Calculated properties

r2SCAN run on Na2Mg3Cl8 (R-3m) finished: closest Mg–Cl contact distance = 2.51 Å, closest Na–Cl contact distance = 2.79 Å
r2SCAN run on lead tin tungsten oxide PbSnWO6 (P-31c) finished: closest W–O contact distance = 1.93 Å, closest Sn–O contact distance = 2.06 Å, closest Pb–O contact distance = 2.57 Å
r2SCAN run on Y-Ru-Zn compound Y2Ru2Zn (Immm) finished: first-neighbor distance r(Ru–Ru) = 2.47 Å, closest Ru–Zn contact distance = 2.63 Å, closest Y–Ru contact distance = 2.91 Å
r2SCAN run on Ca-Au-Zn-In compound CaAu4ZnIn2 (R-3m) finished: closest Au–In contact distance = 2.73 Å, closest Au–Zn contact distance = 2.76 Å, closest Ca–Au contact distance = 3.14 Å
r²SCAN+rVV10 run on CsYIn2Cl6 (R3) finished: closest Y–Cl contact distance = 2.62 Å, closest In–Cl contact distance = 2.96 Å, closest Cs–Cl contact distance = 3.30 Å
r2SCAN run on Ca-Ir-Pt compound Ca8IrPt2 (Cm) finished: closest Ca–Pt contact distance = 2.85 Å, closest Ca–Ir contact distance = 2.92 Å
r2SCAN run on Y-Mg-Cu compound Y2Mg2Cu (Ibam) finished: first-neighbor distance r(Cu–Cu) = 2.76 Å, closest Mg–Cu contact distance = 2.77 Å, closest Y–Cu contact distance = 2.96 Å
r2SCAN run on Ba9Ca3Mo4N16 (P21) finished: closest Mo–N contact distance = 1.85 Å, closest Ca–N contact distance = 2.40 Å, closest Ba–N contact distance = 2.59 Å